First-principles data

Calculations on N on O's site in HfSiO4 (space group I41/amd) with HSE06 (remark: the host's gap may be too narrow; not checked against measurements) yield a (4+/0) defect level above the top of the valence band of 1.52 eV, a (4+/0) defect level below the bottom of the conduction band of 5.72 eV, a (0/−) defect level above the top of the valence band of 2.59 eV and a (0/−) defect level below the bottom of the conduction band of 4.65 eV.

With DD-RSH-CAM, we obtain for substitutional Ag on the Zr site in ordered Hf₀.₅Zr₀.₅O₂ (space group Cmmm, no. 65) (remark: less sure for a partly filled d or f shell) a (−/2−) defect level above the top of the valence band of 2.26 eV, a (−/2−) defect level below the bottom of the conduction band of 4.26 eV, a (2−/3−) defect level above the top of the valence band of 3.17 eV and a (2−/3−) defect level below the bottom of the conduction band of 3.35 eV.

Calculations on an adatom of Ti on free-standing monolayer WSe2 (2H) under 2% biaxial compression with dielectric-dependent range-separated hybrid r²SCAN (remark: the same atoms are lower as another defect; such values missed their lab check) yield a (+/0) defect level above the top of the valence band of 1.40 eV, a (+/0) defect level below the bottom of the conduction band of 1.26 eV and an ε(+1/0) vs. vacuum of -4.30 eV.

With r²SCAN, we obtain for substitutional vanadium on the Ti site in rutile (TiO₂) (spin magnetic moments of 0 and 1 μB in charge states +1 and 0, respectively) (remark: depends on the cell's size; this method missed its lab check) a (+/0) defect level above the top of the valence band of 1.39 eV and a (+/0) defect level below the bottom of the conduction band of 0.83 eV.

Calculations on substitutional Sb on the Ga site in GaAs (spin magnetic moments of 0 and 1 μB in charge states +2 and +1, respectively) with HISS (remark: this method missed its lab check) yield a (2+/+) defect level above the top of the valence band of 1.00 eV and a (2+/+) defect level below the bottom of the conduction band of 0.72 eV.

Calculations on substitutional Cr on the Al site in AlN (spin magnetic moments of 4 and 5 μB in charge states -1 and -2, respectively) with HISS (remark: this method missed its lab check) yield a (−/2−) defect level above the top of the valence band of 5.71 eV and a (−/2−) defect level below the bottom of the conduction band of 0.91 eV.

Calculations on a Zn monovacancy in ZnSe (most favourable atomic arrangement for each defect charge) with HSEsol (remark: not checked against measurements) yield a (−/2−) defect level above the top of the valence band of 0.63 eV, a shift per unit pressure of the (-1/-2) defect level measured from the valence band edge, ET − EV of -4 meV/GPa and a pressure coefficient of the energy separation from the (-1/-2) level up to the CBM of 71 meV/GPa.

With HSE06, we obtain for Ba on Dy's site in Dy2O3 (space group Ia-3) (on the 8a site with 6 O neighbours at a mean 2.28 Å) (remark: the host's gap may be too narrow; not checked against measurements; 4f levels left out) a (+/−) defect level above the top of the valence band of 0.86 eV and a (+/−) defect level below the bottom of the conduction band of 4.60 eV.

With DD-r²SCAN, we obtain for substitutional Ca on the Ga site neighboring substitutional Mn on the Ga site in GaN (most favourable atomic arrangement for each defect charge) (remark: not checked against measurements) a (+/0) defect level above the top of the valence band of 1.04 eV, a shift per unit pressure of the (+1/0) defect level measured from the valence band edge, ET − EV of 4 meV/GPa and a pressure coefficient of the energy separation from the (+1/0) level up to the CBM of 33 meV/GPa.

Calculations on substitutional Al on the Ga site neighboring an O monovacancy in β-Ga₂O₃ (space group C2/m, no. 12) (Ga site: 6-fold O coordination, mean distance 2.00 Å, O site: 3-fold Ga coordination, mean distance 1.87 Å, net moment 1 μB (q = +1) and 0 μB (q = 0), metastable geometry for q = +1) with DD-r²SCAN (remark: one charge is never the lowest (negative U); the pair isn't bound at some charges) yield a (+/0) defect level above the top of the valence band of 2.82 eV and a (+/0) defect level below the bottom of the conduction band of 2.72 eV.

Calculations on substitutional Al on the Si site neighboring a Si monovacancy in 4H-SiC (space group P6₃mc, no. 186) (first defect on the hexagonal (h) and second on the cubic (k) Si site, net magnetic moment 2 μB when the charge is -1 and 3 μB when it is -2) with HISS (remark: the same atoms are lower as another defect; the spin is unsure; may be a broken-symmetry spin state; the pair isn't bound at some charges; this method missed its lab check) yield a (−/2−) defect level above the top of the valence band of 2.18 eV and a (−/2−) defect level below the bottom of the conduction band of 1.50 eV.

Calculations on a single interstitial Ag atom in a-SiOCN:H with 11% H (ensemble mean over amorphous models, lowest-energy site in each) with HSE06 on r²SCAN geometries (remark: not checked against measurements; the glass is a bond-switching model) yield a (+/−) defect level above the top of the valence band of 3.21 eV.

With DD-RSH-CAM, we obtain for interstitial Ag in orthorhombic Sb2Se3 (space group Pnma) (remark: a lower state may be missing; less sure for a partly filled d or f shell; this method missed its lab check) a (+/−) defect level above the top of the valence band of 1.15 eV and a (+/−) defect level below the bottom of the conduction band of 0.22 eV.

With r²SCAN with HSE06 band edges, we obtain for a Ti interstitial defect in ordered Ga₀.₇₅Al₀.₂₅P (space group P4̄3m, no. 215) (atomically ordered alloy) (remark: a lower state may be missing; less sure for a partly filled d or f shell) a (2+/+) defect level above the top of the valence band of 0.68 eV, a (2+/+) defect level below the bottom of the conduction band of 1.61 eV, a (+/0) defect level above the top of the valence band of 1.98 eV and a (+/0) defect level below the bottom of the conduction band of 0.31 eV.

With r²SCAN+rVV10 with spin–orbit coupling, we obtain for F_Se point defect in unsupported puckered 2D GeSe (remark: the same atoms are lower as another defect; an unsure charge correction; such values missed their lab check) a (−/2−) defect level above the top of the valence band of 1.95 eV, a (−/2−) defect level below the bottom of the conduction band of -0.38 eV and an ε(-1/-2) vs. vacuum of -3.02 eV.

With HSE06, we obtain for the Cl adatom on freestanding 1L-WS₂ (2H, biaxial strain ε = +2%) (remark: such values missed their lab check) a (+/0) defect level above the top of the valence band of 0.19 eV, a (+/0) defect level below the bottom of the conduction band of 1.69 eV, an ε(+1/0) vs. vacuum of -5.84 eV, a (0/−) defect level above the top of the valence band of 1.25 eV, a (0/−) defect level below the bottom of the conduction band of 0.63 eV and an ε(0/-1) vs. vacuum of -4.78 eV.

With HSE06, we obtain for S on O's site next to interstitial H in alpha-quartz SiO2 (space group P3221) (in its lowest form at each charge) (remark: not checked against measurements) a (+/−) defect level above the top of the valence band of 4.97 eV, a shift per unit pressure of the (+1/-1) defect level measured from the valence band edge, ET − EV of 54 meV/GPa and a pressure coefficient of the energy separation from the (+1/-1) level up to the CBM of 52 meV/GPa.

Calculations on substitutional Mn on the Al site in CuAu-ordered Ga₀.₅Al₀.₅As (space group P4̄m2, no. 115) (atomically ordered alloy) with DD-RSH-CAM (remark: may be too deep; less sure for a partly filled d or f shell; this method missed its lab check) yield a (0/−) defect level above the top of the valence band of 0.35 eV and a (0/−) defect level below the bottom of the conduction band of 1.66 eV.

Calculations on substitutional Ga on the Sn site in tetragonal rutile SnO₂ (spin magnetic moments of 1 and 0 μB in charge states 0 and -1, respectively) with HSE06 yield a (0/−) defect level above the top of the valence band of 0.69 eV and a (0/−) defect level below the bottom of the conduction band of 2.17 eV.

With r²SCAN+rVV10 with spin–orbit coupling, we obtain for Nb-for-In substitution in a freestanding monolayer of InSe (remark: such values missed their lab check) a (2+/+) defect level above the top of the valence band of -0.32 eV, a (2+/+) defect level below the bottom of the conduction band of 2.37 eV, an ε(+2/+1) vs. vacuum of -6.56 eV, a (+/0) defect level above the top of the valence band of 0.56 eV, a (+/0) defect level below the bottom of the conduction band of 1.49 eV and an ε(+1/0) vs. vacuum of -5.68 eV.

Calculations on substitutional N on the O site neighboring a Zn-on-Ga antisite in InGaZnO₄ (space group P2/m, no. 10) (cations ordered, O site, first shell of 2 Ga + 2 Zn with mean distance 1.99 Å, m_tot = 2 μB at q = 0 and 1 μB at q = -1, metastable (not lowest-energy) state at q = -1) with HISS (remark: one charge is never the lowest (negative U); the pair isn't bound at some charges; this method missed its lab check) yield a (0/−) defect level above the top of the valence band of 1.76 eV and a (0/−) defect level below the bottom of the conduction band of 2.28 eV.

Calculations on substitutional Na on the Al site in zinc-blende AlP (space group F4̄3m, no. 216) with HSE06 yield a (+/0) defect level above the top of the valence band of 0.30 eV.

Calculations on N on O's site in rutile GeO2 (space group P42/mnm) (net spin 1 μB at charge 0 and 0 μB at charge -1) with r²SCAN (remark: this method missed its lab check) yield a (0/−) defect level above the top of the valence band of 1.39 eV and a (0/−) defect level below the bottom of the conduction band of 1.11 eV.

Calculations on Ir on Hf's site in HfO2 (space group P42/nmc) with G0W0 from r²SCAN + r²SCAN relaxation energies (remark: spin-orbit coupling matters here, and is left out; less sure for a partly filled d or f shell; the host's gap may be too narrow; not converged with the cell's size; not checked against measurements) yield a (0/−) defect level above the top of the valence band of 3.20 eV and a (−/3−) defect level above the top of the valence band of 3.75 eV.